clean Cu(100), ordered monolayer of the thiol C12H10S (R-SH → RS* + ½ H2, R = biphenyl-4-yl), 3.94 molecules/nm², 2 per cell | rev-vdW-DF2 (remark: not checked against measurements; without the metal adatoms that real thiolates bind) | energy of reaction per attached molecule starting from the unfunctionalised substrate and the gas (negative if downhill): -2.15 eV | monolayer formation energy per unit area from the uncoated surface and the gas (negative if favourable): -8.5 eV/nm²